| Formula | Space group | System | Functional | Bulk modulus [GPa] |
|---|---|---|---|---|
| ordered Si₀.₅Sn₀.₂₅Ge₀.₂₅ | P4̄m2 | superlattice with a 1 + 1 repeat | PBEsol | 69 |
| PdPtNi6 | P-3m1 | 2 + 2 superlattice | PET-OMat-S (machine-learned potential) | 197 |